DFT results

When the N_O defect in amorphous InGaZnO4 with a low mass density of 5.24 g cm⁻³ (site: O, original coordination: 2 Zn (1.99, 2.00 Å) + 2 In (2.05, 2.16 Å), Fermi level: CBM, reference states: ½N2 and ½O2) is calculated with r2SCAN (remark: a learned potential made the glass; not checked against measurements, and a related check on crystals missed; one site in one model), the charged-state formation energy (q = +1) is 5.50 eV and the charged-state formation energy (q = -1) is 4.04 eV.
We ran rev-vdW-DF2 on the Mo(CH3C(CH2)(CH3)N) adspecies on (111)-oriented Mo (remark: this method missed its lab check) and found that its ΔEf [Mo(s), CH4(g), NH3(g), H2(g) reference] is 1.82 eV.
When CH3C(C)CHCC adsorbed on Ru(0001) with an O precoverage of 11.8 nm⁻² (1.02 nm² of surface per periodic cell) is calculated with r2SCAN+rVV10//rev-vdW-DF2 (remark: the same calculation in rev-vdW-DF2 missed its lab check on clean surfaces), the formation energy ΔEf with respect to gaseous CH4 and H2 is 8.42 eV and the change in E_ads with respect to the pristine surface (positive = less strongly bound) is 2.34 eV.
When a monovacancy in elemental rhodium [#225] is calculated with r2SCAN (remark: this method missed its lab check on diffusion in compounds, but not in pure metals), the formation energy is 1.80 eV.